Task: estimate the rev-vdW-DF2//r2SCAN+rVV10 result for Ti(NMe2)4 adsorbed on a free monolayer of MoS2 (coverage 0.72 × 10¹⁴ cm⁻², molecular state) (remark: not checked against measurements).
Answer: electronic adsorption energy ΔE_ads, exothermic negative -0.67 eV

Task: estimate the rev-vdW-DF2 on r2SCAN+rVV10 geometries result for one HF molecule in amorphous hydrogenated silicon carbonitride (a-SiCN:H) containing 21 at.% hydrogen (Si46N32C26H28 model) (most stable site in a single supercell, center 2.26 Å from the nearest unperturbed host atom, shortest guest–host distance d(H–N) = 1.64 Å) (remark: not checked against measurements; the glass is a bond-switching model; for the intact gas, which may also react with the glass).
Answer: ΔE_sol (free gas → dissolved state, negative if exothermic) -0.66 eV

Q: What does r2SCAN+rVV10 give for the reaction Mg* + CH3CN(g) → Mg(CH3CN)* at a top Mg atom (originally bonded to 5 Cl) on MgCl2(10-14) (1.56 nm² cell) (remark: not checked against measurements)?
A: The energy of reaction for ligand uptake is -0.92 eV.

Task: estimate the ωB97M-V//ωB97X-D3(BJ) result for TaI3⁺ formation from gaseous TaI4⁺ by neutral loss of I (remark: not checked against measurements; includes a large, rough spin-orbit shift).
Answer: dissociation energy at 0 K 3.24 eV

Q: What does HSE06 ΔSCF on r2SCAN+rVV10 geometries give for an F atom (bonded to C of the surface) of reacted XeF2 (split into Xe (with no bond to the surface), CH3F (with CH3 from the slab, with no bond to the surface) and F (on Si)) on amorphous SiO2 with 4.1 Si-CH3 per nm² (coverage 0.69 per nm²) (remark: its lab check passed, but had no case like this; one small patch, and a learned potential made the glass; other products may be lower)?
A: The F 1s XPS binding energy referred to the vacuum level of the surface before adsorption and calibrated to a single measured peak is 691.30 eV.

Task: estimate the r2SCAN+rVV10 result for w-GaN ((0001) growth plane, +3% biaxial strain).
Answer: effective coordination of Ga atoms 4.0, d_mean(Ga), bond length 1.974 Å, effective coordination of N atoms 4.0 and d_mean(N), bond length 1.974 Å

Task: estimate the r2SCAN+rVV10 result for AlMe3 adsorbed on hydroxylated tetragonal SrTiO3(001), SrO-ended, with 3.3 OH that bridge two Sr and 3.3 lattice OH per nm² (coverage 0.83 × 10¹⁴ cm⁻², molecular state) (remark: the real surface's reconstruction is left out; the surface is metastable, as it has a lower form; a bond of the surface opens).
Answer: slab deformation energy 0.53 eV, deformation energy of the adsorbate 0.76 eV, adsorbate-slab interaction energy, excluding deformation energies -3.92 eV and E_ads,nl (nonlocal dispersion part of the adsorption energy) -0.46 eV

Q: What does scalar-relativistic r2SCAN give for an isolated pair of neutral Fe and Rb atoms (lowest electronic state found)?
A: The highest occupied molecular orbital (HOMO) energy at r = 2 Å is -3.41 eV, the highest occupied molecular orbital (HOMO) energy at r = 2.2 Å is -3.29 eV, the highest occupied molecular orbital (HOMO) energy at r = 2.4 Å is -2.84 eV and the highest occupied molecular orbital (HOMO) energy at r = 2.6 Å is -2.47 eV.

Q: What does r2SCAN meta-GGA give for Ru divacancy in Ru [P63/mmc] (remark: this method missed its lab check on diffusion in compounds, but not in pure metals)?
A: The formation energy is 5.46 eV.

Q: What does r2SCAN on r2SCAN+rVV10 geometries give for an O atom (in C5H8InO3; bonded to C and In; one of 2 alike) of the adsorbed product of the step O-In(acac)2* + H2O → O-In(OH)(acac)* + Hacac (earlier: In(acac)3 binds at O-H and loses acac as Hacac) on amorphous InGaZnO4 with 6.9 OH per nm² (coverage 0.86 per nm²) (remark: one small patch, and a learned potential made the glass; the surface is metastable, as it has a lower form; the product may have lower forms)?
A: The Bader effective charge of oxygen in the ground state is -1.22 e, the final-state partial charge on O from Bader analysis, including the charge of the core hole is -0.73 e, the number of electrons gained by the adsorbate on core-hole formation from Bader analysis, which overestimates the charge transfer is 0.15 and the initial-state ΔBE(O 1s) range across like atoms (max − min) is 0.10 eV.

Task: estimate the optB88-vdW//rev-vdW-DF2 result for SiI3 on Si-terminated tetragonal MoSi2(112) at an initial Si adatom coverage of 7.3 × 10¹⁴ cm⁻² (surface cell area 1.24 nm²) (remark: the same calculation in rev-vdW-DF2 missed its lab check on clean surfaces; the surface itself rearranges; the layer rearranges into a lower form than its reference; the search may have missed a lower arrangement of the layer).
Answer: E_form (ref. HI(g), SiH4(g), H2(g)) -3.51 eV and change in adsorption energy relative to the clean surface (positive = weaker binding) 0.22 eV

Q: What does rev-vdW-DF2 give for the reaction Rh(chd)* + O* → Rh(cyclo[CH2CHCHCHCHCH])* + OH* on Rh(211) (chd: 1,3-cyclohexadiene) (remark: this method missed its lab check)?
A: The activation energy relative to the separately adsorbed reactants is 1.28 eV.